DFT results

BaTiO3–BaZrO3 perovskite superlattice with (001) orientation, 3 and 1 cation planes in turn, stress-free, space group Pmc21 by r2SCAN+rVV10 (remark: not checked against measurements) -> effective coordination number of Ti 4.6, largest titanium shift from the ideal position 0.24 Å, average Zr bond length 2.077 Å, minimum first-shell bond length R_min of Zr 2.048 Å, effective coordination number of Zr 5.9, largest zirconium shift from the ideal position 0.06 Å
layered hexagonal (held flat) AlN with Mg on 8.33% of the cation sites and Zr on 8.33% of the cation sites, clamped to the wurtzite phase's (0001) plane at +3% biaxial strain, one quasi-random Al40Mg4Zr4N48 cell by r2SCAN+rVV10 -> effective coordination number of N 4.1, average bond length of N 1.926 Å
H2O adsorbed on Mo(321) with an F precoverage of 10.8 nm⁻², surface cell area 1.11 nm² by RPBE//rev-vdW-DF2 (remark: the same calculation in rev-vdW-DF2 missed its lab check on clean surfaces) -> Ead (negative = bound) 0.03 eV
gas-phase ligand exchange between RhCl(PF3)2 and SiH2I2 to form RhI(PF3)2 and SiH2ClI by ωB97M-V//ωB97X-D3(BJ) (remark: not checked against measurements) -> enthalpy of reaction at 298 K -47.7 kJ mol⁻¹, Gibbs free energy of reaction at 100 °C and 1 bar -47.8 kJ mol⁻¹, Gibbs free energy of reaction at 200 °C and 1 bar -47.8 kJ mol⁻¹, Gibbs free energy of reaction at 300 °C and 1 bar -47.9 kJ mol⁻¹, Gibbs free energy of reaction at 400 °C and 1 bar -47.9 kJ mol⁻¹
rock-salt MgO, boron dopant on a magnesium site complexed with a vacant oxygen site (B_Mg–Va_O), charge +2, spin 1/2, about Cs symmetry, nucleus: O with 6 Mg at 2.06 to 2.17 Å, 3.67 Å from the atom with the most spin, mean of 2 alike by HSE06 -> ¹⁷O A-tensor eigenvalue of smallest magnitude -13.9 MHz, principal component of A(¹⁷O) with the second-largest magnitude -13.9 MHz, ¹⁷O principal hyperfine coupling constant (largest in magnitude) -22.4 MHz, core-polarization contribution to the ¹⁷O isotropic hyperfine coupling constant 1.94 MHz
amorphous InGaO_x (In/Ga = 1/1), 108 O atoms, non-defective cell, melt-quench realization 7 by LAK on r2SCAN geometries (remark: such values missed their lab check; a learned potential made the glass) -> average absolute nuclear quadrupole coupling constant C_Q of ¹⁷O across all sites 4.07 MHz, ⟨abs(C_Q)⟩ of ¹⁷O over the 79 sites with 3 metal–O bonds each 4.63 MHz, ⟨abs(C_Q)⟩ of ¹⁷O over the 29 sites with 4 metal–O bonds each 2.56 MHz
zinc-blende BN, sulfur dopant on a nitrogen site complexed with a sulfur dopant on a nitrogen site (S_N–S_N), minimum-energy configuration at every charge state by DD-r2SCAN (remark: the pair may not be bound; not checked against measurements) -> trap level Et − Ev (0/+2) 5.71 eV, pressure coefficient of ε(+2/0) − EV 9 meV/GPa, pressure coefficient of EC − ε(+2/0) -5 meV/GPa
Ge(100)-(2×1), with one H on each dimer atom, etch step (*Ge)2(*GeH)Ge• + NF3(g) → (*Ge)2(*GeH)GeF + NF2(g) (the dangling bond taking F from NF3), 1.28 nm² cell by r2SCAN+rVV10 -> out-of-plane dipole change per cell at the transition state (relative to the surface before reaction, positive outwards) -0.02 e Å, Hirshfeld partial charge on the reacting germanium in the transition state 0.05 e, Hirshfeld partial charge on the reacting nitrogen in the transition state 0.21 e, Hirshfeld partial charge on the reacting fluorine in the transition state -0.14 e, change in outward dipole moment per cell after the reaction step and removal of any gaseous product, relative to the surface before the step -0.20 e Å